{"compound": "Bi3 La1 Te6", "space_group": "No. 12", "system": "temperature: 900, bands: hse06, carriers: electrons, doping: 19", "method": "strained cells' stresses (r2SCAN)", "longitudinal modulus, as AMSET was given it [GPa]": 47}
{"compound": "Mg2Ni3O8", "space_group": "C2/m", "method": "strained cells' stresses (r2SCAN+U)", "longitudinal modulus, as AMSET was given it [GPa]": 244}
{"compound": "ordered Mg0.375Cd0.625Se2", "space_group": "No. 148", "system": "temperature: 600, bands: hse06, carriers: holes, doping: 19", "method": "strained cells' stresses (r2SCAN+rVV10)", "longitudinal modulus, as AMSET was given it [GPa]": 95}
{"compound": "CdZnAs4", "space_group": "P41", "system": "temperature: 900, bands: hse06, carriers: holes, doping: 19", "method": "strained cells' stresses (r2SCAN+rVV10)", "longitudinal modulus, as AMSET was given it [GPa]": 94}
{"compound": "Cd1 Hg2 Mg1 Te4", "space_group": "No. 121", "method": "strained cells' stresses (r2SCAN+rVV10)", "longitudinal modulus, as AMSET was given it [GPa]": 59}
{"compound": "Ag2MgGeTe4", "space_group": "Pc", "method": "strained cells' stresses (r2SCAN)", "longitudinal modulus, as AMSET was given it [GPa]": 59}
{"compound": "chalcopyrite In0.5Ga0.5P", "system": "temperature: 300, bands: hse06, carriers: holes, doping: 19", "method": "strained cells' stresses (r2SCAN+rVV10)", "longitudinal modulus, as AMSET was given it [GPa]": 138}
{"compound": "chalcopyrite BeGeN2", "system": "temperature: 300, bands: hse06, carriers: holes, doping: 19", "method": "strained cells' stresses (r2SCAN)", "longitudinal modulus, as AMSET was given it [GPa]": 416}